DFT results

Formula  System  Method  Remark  Result
amorphous HfO2 with 6.7 OH per nm²  Cl atom (bonded to B; accepting an H bond from O; one of 2 alike) of intact adsorbed BCl3, coverage 0.84 per nm²  r2SCAN ΔSCF on r2SCAN+rVV10 geometries  not checked against measurements; one small patch, and a learned potential made the glass; a bond of the surface opens  Cl 2p3/2 core-level shift with respect to B-bound Cl in gaseous BCl3 -2.91 eV; initial-state contribution to the Cl 2p3/2 core-level shift relative to Cl bonded to B in gas-phase BCl3 -1.65 eV; screening contribution to the Cl 2p3/2 binding energy shift with respect to Cl bound to B in gaseous BCl3 -1.26 eV
adsorbate-free Ta(110)  Cl atom (bonded to 3 Ta of the surface; Cl-surface Ta 2.52 to 2.72 Å) of reacted AlCl3 (split into Al (on Ta) and 3 × Cl (on Ta)), surface concentration Γ = 0.81 nm⁻²  RPBE ΔSCF on r2SCAN+rVV10 geometries  not checked against measurements; other products may be lower  chemical shift of the chlorine 2p3/2 binding energy relative to chlorine bonded to aluminum in AlCl3 vapour, corrected by adding the work function of the adsorbate-free surface -1.77 eV
bare Ru(0001)  Cl atom (in Cl3Hf; bonded to Hf, and to Ru of the surface; one of 2 alike) of the adsorbed product of the step HfCl4 → HfCl3* + Cl*, coverage 0.99 per nm²  RPBE ΔSCF on r2SCAN+rVV10 geometries  not checked against measurements; the product may have lower forms  chemical shift of the chlorine 2p3/2 binding energy relative to chlorine bonded to hafnium in HfCl4 vapour, corrected by adding the work function of the adsorbate-free surface -2.02 eV
clean RuAl(110)  Cl atom (bonded to Si, and to Ru of the surface; one of 2 alike) of intact adsorbed SiCl4, surface concentration Γ = 1.00 nm⁻²  r2SCAN ΔSCF on r2SCAN+rVV10 geometries  not checked against measurements; at best metastable, as a reacted form is lower  chemical shift of the chlorine 2p3/2 binding energy relative to chlorine bonded to silicon in SiCl4 vapour, corrected by adding the work function of the adsorbate-free surface -1.24 eV; initial-state contribution to the Cl 2p3/2 core-level shift relative to Cl bonded to Si in gas-phase SiCl4, with the work function of the adsorbate-free surface added 1.27 eV; final-state contribution to the Cl 2p3/2 core-level shift relative to Cl bonded to Si in gas-phase SiCl4, with the work function of the adsorbate-free surface added -2.51 eV
bare Mo(110)  Cl atom (in ClH2Si; bonded to Si) of the adsorbed product of the step SiH2Cl2 → SiH2Cl* + Cl*, coverage 0.89 per nm²  r2SCAN ΔSCF on r2SCAN+rVV10 geometries  not checked against measurements; the product may have lower forms  chemical shift of the chlorine 2p3/2 binding energy relative to chlorine bonded to silicon in SiH2Cl2 vapour, corrected by adding the work function of the adsorbate-free surface -2.52 eV; initial-state contribution to the Cl 2p3/2 core-level shift relative to Cl bonded to Si in gas-phase SiH2Cl2, with the work function of the adsorbate-free surface added -0.07 eV; final-state contribution to the Cl 2p3/2 core-level shift relative to Cl bonded to Si in gas-phase SiH2Cl2, with the work function of the adsorbate-free surface added -2.45 eV
bare α-Al2O3(0001)  Cl atom (in Cl5Si2; bonded to Si, and to Al of the surface; Cl-Si 2.20 Å, Cl-surface Al 2.51 Å; one of 2 alike) of reacted Si2Cl6 (split into Cl5Si2 (on Al and O) and Cl (on Al)), coverage 0.73 per nm²  PBEsol ΔSCF on r2SCAN+rVV10 geometries  not checked against measurements; other products may be lower  Cl 2p3/2 core-level shift with respect to Si-bound Cl in gaseous Si2Cl6 -2.08 eV
SiO2(101) (α-cristobalite, single SiOH: 4.9 nm⁻²)  Cl atom (bonded to Si; accepting an H bond from O; one of 2 alike) of intact adsorbed SiCl2, surface concentration Γ = 0.61 nm⁻²  HSE06 ΔSCF on r2SCAN+rVV10 geometries  not checked against measurements; at best metastable, as a reacted form is lower  Cl 2p3/2 core-level shift with respect to Si-bound Cl in gaseous SiCl2 -1.41 eV
bare Si(100), with buckled dimers (p(2×2))  Cl atom (bonded to Hf, and to Si of the surface; one of 2 alike) of intact adsorbed HfCl4, coverage 0.85 per nm²  r2SCAN ΔSCF on r2SCAN+rVV10 geometries  not checked against measurements; at best metastable, as a reacted form is lower  Cl 2p3/2 core-level shift with respect to Hf-bound Cl in gaseous HfCl4 -1.21 eV; initial-state contribution to the Cl 2p3/2 core-level shift relative to Cl bonded to Hf in gas-phase HfCl4 0.96 eV; screening contribution to the Cl 2p3/2 binding energy shift with respect to Cl bound to Hf in gaseous HfCl4 -2.17 eV